DFT results

According to GW (G0W0 from LDA), AlSrGeH (P3m1, No. 156) has a computed direct gap E_g,dir of 1.618 eV. At the PET-OMat-S (machine-learned potential) level, Cs3FeO4 (I4/mmm) shows a lowest Γ-point phonon frequency excluding acoustic modes (imaginary reported as negative) of -58.98 cm⁻¹. At the DFT (PBEsol) level, PtCr3N (P-4m2, No. 115) shows a density of states within about 0.4 eV of the Fermi energy of 1.042 states/eV per atom and a maximum local spin moment of 1.145 μB. According to r²SCAN+rVV10, ScCaNaF6 (P3, No. 143) (remark: doubtful: it includes the strain energy of another functional's geometry) has a formation energy from the elements of -4.0 eV/atom. According to SevenNet-l3i5 (machine-learned potential), ReSnF6 (R-3, No. 148) has an average volume per atom of 18 Å3/atom. At the AM05 level, ZrNiZnSi2 (I-4m2) shows an average volume per atom of 14 Å3/atom. At the r²SCAN+D3(BJ)-ATM level, Zr2TiS2Se4 (P3m1) (+2% biaxial strain in the (0001) plane) shows an average volume per atom of 24 Å3/atom. At the GW (G0W0 from PBEsol) level, Li2RhGa (F-43m) shows a density of states within about 0.2 eV of the Fermi energy of 0.339 states/eV per atom and an average electron speed at the Fermi level of 7.568 10⁵ m/s.